Computed values

PBEsol ΔSCF on r2SCAN+rVV10 geometries gives a surface Hf atom (bonded to 5 O, and to Cl of the adsorbate; 0.9 Å below the adsorbate-free surface's top heavy atom; one of 2 alike) beside reacted TiCl4 (split into Cl3Ti (on Hf and O) and Cl (on Hf)) on bare (001) surface of monoclinic HfO2 (coverage 0.95 per nm²) (remark: its lab check passed, but had no case like this; the surface is metastable, as it has a lower form; its calibration, in a metal, may not carry over; other products may be lower; less sure for a transition metal in a compound) a core-level Hf 4f7/2 binding energy (from the vacuum level of the adsorbate-free surface, calibrated to one measured line) of 21.61 eV.